## Pt2SSe2Te in P3m1, #156, substitutional P on the S site, on 1 of 4 sublattice sites
r2SCAN+rVV10 results
density of electronic states g(E) within roughly 0.4 eV on either side of the Fermi level: 0.237 states/eV per atom

## In2Ga2Te2SeS in Cm, #8
r2SCAN+D4 results
reciprocal of the direction-averaged inverse hole effective mass: 0.258 mₑ

## orthorhombic platinum monosilicide, (100) slab, film 11.2 angstroms in thickness
vdW-DF-cx results
WF: 5.02 eV
experiment: PtSi (Pnma): work function 5.4 eV (300 K)

## chalcopyrite copper gallium ditelluride in I-42d, #122
r2SCANh results
calculated largest spacing between adjacent energy levels near the Fermi level: 1.095 eV
calculated E_LUMO − E_HOMO: 1.095 eV
experiment: band gap 1.18 eV (chalcopyrite)

## zinc-blende AlAs in F-43m, neutral As vacancy, 32-atom cell
r2SCAN meta-GGA results
remark: doubtful
total spin moment per cell: 1 μ_B

## BC8 elemental silicon, (110) slab, d_slab = 9.3 Å, hydrogen termination
r2SCAN meta-GGA results
γ (relative to bulk and molecular H2): 0.047 J m-2

## SnSSe in Imma, #74, (110) slab, film 10.6 angstroms in thickness
GGA-PBE results
E_vac − E_VBM: 5.80 eV

## Cd4ZnSe3S2 in Cm, #8
Stillinger-Weber (force field) results
bulk elastic modulus: 61 GPa

## RhAl3 in P4/mmm, #123, (110) slab, film 8.0 angstroms in thickness
r2SCAN meta-GGA results
density of electronic states g(E) within roughly 0.2 eV on either side of the Fermi level: 0.493 states/eV per atom

## ordered NbAs0.5P0.5 in Imm2, #44
GGA-PBE results
a: 3.385 Å
b: 3.434 Å
unit-cell parameter c: 11.61 Å
ρ: 7.180 g/cm³
average nearest-neighbor distance ⟨d_NN⟩: 2.566 Å
minimum atomic pair distance r_min: 2.538 Å

## Ga3AsSb2 in P3m1, #156
GGA-PBEsol results
volume per atom: 26.7 Å^3/atom

## ScInGaN3 in Imm2, #44, neutral N interstitial, 30-atom simulation cell, -2.4% equibiaxial strain parallel to (001), a {001} plane of the underlying tetragonal lattice
GGA-PBEsol results
total spin moment per cell: 1 μ_B
maximum local spin moment: 0.233 μ_B

## InGaSSe in P-3m1, #164, sheet, 3-layer slab
HSEsol results
remark: doubtful
CBM depth below vacuum: 4.54 eV

## chalcopyrite BeSnAs2, substitutional Al on the Sn site, on 1 of 8 sublattice sites
PET-OMat-S (machine-learned potential) results
substitutional energy: -0.43 eV

## ordered CdS0.5Se0.5 in R-3m, #166, (11-20) slab, film 8.0 angstroms in thickness
GGA-PBE results
average nearest-neighbor distance ⟨d_NN⟩: 2.587 Å
film thickness measured between the outermost atomic centers: 6.482 Å
minimum atomic pair distance r_min: 2.546 Å

## ordered Ge0.8Si0.2 in C2/m, #12, (100) slab, d_slab = 17.2 Å, hydrogen termination
HSE06@PBE results
E_vac − E_VBM: 4.73 eV